crystal  space group  system  theory  total spin-up minus spin-down population of the C atoms [electrons]  total spin-up minus spin-down population of the Mg atoms [electrons]  total spin-up minus spin-down population of the O atoms [electrons]  total spin-up minus spin-down population of the Si atoms [electrons]
4H-carborundum  P6<sub>3</sub>mc, hexagonal  complex formed by a Mg atom occupying a Si lattice site and O in an interstitial position, polytype 4H, quasicubic (k) Si lattice site, defect charge -1, total spin 1/2, point group ≈ Cs  DD-PBE0 on HSE06 geometries  0.82  0.02  0.09  0.07